Calculations on a C vacancy with added 4 H near the interface of SiO2 on the polar faces of 4H-SiC (3.8 Å deep in 4H-SiC, interface 1, Si-face (0001) 4H-SiC/SiO2) with TASK (remark: one site in one model; shallow levels aren't counted) yield a stable charge with the Fermi level at the VBM of 4H-SiC of 2 e and a stable charge with the Fermi level at the CBM of 4H-SiC of 0.00 e.